Pd3CuZn2 [P4/mmm], neutral Pd vacancy (next to 4 Cu, 6 Pd and 4 Zn), 24-atom cell, from the pure elements by r2SCAN => energy of formation 1.53 eV
Hf10PtSb5 [C2], neutral Sb vacancy (next to 10 Hf), 32-atom cell, from the pure elements by r2SCAN+SOC (remark: doubtful: it includes the strain energy of another functional's geometry) => energy of formation 4.12 eV
MoTaZr<sub>2</sub>C<sub>4</sub> [#1], neutral Mo-on-Zr antisite (site 1 of 2), 32-site supercell, all Δμ = 0 relative to the elemental phases by PBEsol => energy of formation 2.03 eV
Fe8Co7Ni [I4/mmm], neutral Co vacancy (site 4 of 4), 32-atom cell, from the pure elements by PBEsol => energy of formation 1.59 eV
Hg4SSe2Te [I-42m], neutral Se vacancy, 32-atom cell, from the pure elements by r2SCAN => energy of formation 1.36 eV
Ir<sub>6</sub>Nb<sub>7</sub> [#166], neutral Ir vacancy defect, Ir-rich environment, 52 atoms per supercell by r2SCAN => energy of formation 2.84 eV
BaPdCu5P2 [P4/mmm], neutral P vacancy, 36-atom cell, from the pure elements by TM (remark: doubtful: it includes the strain energy of another functional's geometry) => energy of formation 2.28 eV
Al<sub>5</sub>Ni<sub>2</sub>Co<sub>2</sub>Ir [#99], neutral Co-on-Ir antisite, 40-site supercell, all Δμ = 0 relative to the elemental phases by r2SCAN => energy of formation 0.99 eV